DFT results

Calculations on the (10$\bar{1}$0) facet of Sn$_{3}$PtTe$_{8}$ (tin platinum telluride) [P$\bar{3}$m1] (7.4 Å thin film) with GGA-PBE yield an average DOS within approximately ±0.2 eV of the Fermi level of 0.377 states/eV per atom.
With GGA-PBE, we obtain for the (100) facet of Ru$_{2}$Ir intermetallic [Immm] (5.4 Å thin film) an average DOS within approximately ±0.2 eV of the Fermi level of 1.305 states/eV per atom.
Calculations on the MoGeSi (110) surface [I4mm] (11.6 Å thin film) with DFT-LDA yield an average DOS within approximately ±0.2 eV of the Fermi level of 0.597 states/eV per atom.
With r²SCAN, we obtain for the (110) surface of Ti2SiGe [P2/m] (9.1 Å film) an average DOS within approximately ±0.2 eV of the Fermi level of 0.684 states/eV per atom.
Calculations on the hexagonal close-packed yttrium (0001) surface (16.7 Å thin film) with GGA-PBEsol yield an average DOS within approximately ±0.2 eV of the Fermi level of 2.229 states/eV per atom.
Calculations on the (100) surface of HfTiN [Cmmm] (13.9 Å film) with GGA-PBEsol yield an average DOS within approximately ±0.2 eV of the Fermi level of 0.604 states/eV per atom.
With r²SCAN, we obtain for the TaSiC$_{2}$ (11$\bar{2}$0) surface [R3m] (4.8 Å thin film) an average DOS within approximately ±0.2 eV of the Fermi level of 0.253 states/eV per atom.
Calculations on the (110) facet of InLiO (indium lithium oxide) [P4/mmm] (4.3 Å thin film) with GGA-PBEsol yield an average DOS within approximately ±0.2 eV of the Fermi level of 0.226 states/eV per atom.
Calculations on the (10$\bar{1}$1) facet of ThCu$_{2}$ intermetallic [P6/mmm] (10.1 Å thin film) with GGA-PBEsol yield an average DOS within approximately ±0.2 eV of the Fermi level of 0.831 states/eV per atom.
Calculations on the (010) facet of PtPdGe$_{2}$ (platinum palladium germanide) [Pmc2$_{1}$] (12.3 Å thin film) with GGA-PBEsol yield an average DOS within approximately ±0.2 eV of the Fermi level of 0.480 states/eV per atom.
Calculations on the (100) facet of CoCuAl$_{2}$ intermetallic [Pmn2$_{1}$] (6.2 Å thin film) with GGA-PBEsol yield an average DOS within approximately ±0.2 eV of the Fermi level of 0.700 states/eV per atom.
Calculations on In$_{2}$PSb [R3m] with revPBE+D3(BJ) yield an average DOS within approximately ±0.2 eV of the Fermi level of 0.053 states/eV per atom.